Computed values

At the HISS level, an intermetallic NiAgCu₂(100) slab (space group I4/mmm) (7.5 Å thick film) (remark: doubtful) shows an electronic DOS in a window of about ±0.2 eV centered on the Fermi energy of 0.265 states/eV per atom.
At the HSE12s level, the (100) surface of Mg2B (space group C2/m) (10.8 Å film) shows an electronic DOS in a window of about ±0.2 eV centered on the Fermi energy of 0.252 states/eV per atom.
At the r²SCAN level, a slab cut parallel to the (112̄0) plane of YPd₂Sb (yttrium palladium antimonide) (around 11 Å in thickness, indices relative to the ordered structure's axes, outermost Pd exchanged for Ag) shows an electronic DOS in a window of about ±0.2 eV centered on the Fermi energy of 0.450 states/eV per atom.
According to MVS, the (10-10) surface of Ba2MgSn6 (space group P-3m1) (12.0 Å film) (remark: doubtful) has an electronic DOS in a window of about ±0.2 eV centered on the Fermi energy of 0.293 states/eV per atom.
At the r²SCAN level, a GeSi₆C(112̄0) slab (space group R3m) (5.5 Å thick film) (remark: doubtful) shows an electronic DOS in a window of about ±0.2 eV centered on the Fermi energy of 0.247 states/eV per atom.
At the v2-sregTM level, the (110) face of Ca₄AuSnN₂ (calcium gold tin nitride) (space group Amm2) (4.3 Å thick film) shows an electronic DOS in a window of about ±0.2 eV centered on the Fermi energy of 0.478 states/eV per atom.
According to HISS, SrAg₂GeSi (space group I4mm) has an electronic DOS in a window of about ±0.2 eV centered on the Fermi energy of 0.246 states/eV per atom.
At the r²SCAN level, an intermetallic TiTa₂Nb₆(001) slab (space group C2/m) (15.1 Å thick film) shows an electronic DOS in a window of about ±0.2 eV centered on the Fermi energy of 1.347 states/eV per atom.